First-principles data

tetragonal Ga2O5Si (I4_1/amd)
functional: r²SCAN
mass per unit volume: 4.76 g/cc
decomposition energy ΔE_d (compound minus competing phases): 37 meV per atom
E_coh per atom: 5.43 eV/atom

Ca2AlTaO6 (P21/c), start: r²SCAN
functional: G₀W₀@r²SCAN
lowest direct E_g^QP (G0W0 from r2SCAN): 6.75 eV
G₀W₀/r²SCAN gap difference E_g(direct) − E_g(fundamental): 0.08 eV

hexagonal EuGaSn (P6_3/mmc)
functional: r²SCAN
shear modulus G: 33 GPa
Young's modulus E: 79 GPa

tetragonal BeSe2Zn (102) surface (I-42d)
functional: r²SCAN+rVV10
ionization potential (IP): 6.1 eV

Hf7TiO16 (P1)
functional: r²SCAN
V/N: 11 Å3/atom

orthorhombic CrFS (Pmmn)
functional: r²SCAN+rVV10
remark: the magnetic order is undecided
largest atomic magnetic moment: 2.51 Bohr magnetons
μ_0M: 0.00 T
energy of the lowest non-ferromagnetic order relative to the ferromagnetic state: 0.0 meV per magnetic atom

rhombohedral GaLaTe2 (R-3m)
functional: r²SCANh
static k value: 28

rhombohedral Br6HfMg (R3)
functional: r²SCAN+U
theoretical min. direct gap: 3.74 eV

hexagonal BO3PSr3 (P6_3/mmc)
functional: Boltzmann equation in r²SCAN
relative coherence contribution to the lattice thermal conductivity at 300 K (BTE, r2SCAN): 5.88 %
lattice thermal conductivity anisotropy κ_max/κ_min at 300 K (r2SCAN): 1.04
smallest principal value of the lattice thermal conductivity tensor at 300 K calculated with the r²SCAN functional: 2.93 W/(m K)
mean relative phonon linewidth at 300 K (r2SCAN): 2.3 %
average κ_L at 300 K (BTE, r2SCAN): 3.01 W/(m K)

ilmenite-type silver antimonate (0001) surface
functional: r²SCAN
specific surface energy: 0.3 J m-2

orthorhombic AsScTe (Pnma)
functional: r²SCAN+D4
theoretical band gap E_g: 0.3 eV

triclinic Cu2MgO8P2 (P1)
functional: r²SCAN+U+rVV10
V/N: 11 Å3/atom

Pt2AlO6 (P42/mnm)
functional: r²SCAN
shear modulus G: 112 GPa
Young's modulus E: 292 GPa

rhombohedral AlInSe6Zn3 (01-12) surface (R3)
functional: r²SCAN+rVV10
specific surface energy: 0.6 J m-2

tetragonal Au5SrZn (I-4m2)
functional: r²SCAN
rms Fermi velocity: 7.35 10⁵ m/s
ω_p (E ∥ a): 5.04 eV
plasma frequency ω_p along b: 5.04 eV
c-axis plasma frequency: 4.18 eV

Te4O9 (R-3)
functional: HSE06+D3
theoretical min. direct gap: 3.89 eV
mass per unit volume: 6.08 g/cc
decomposition energy ΔE_d (compound minus competing phases): -7 meV per atom
experiment: density = 5.9 g/cm³ (single crystal)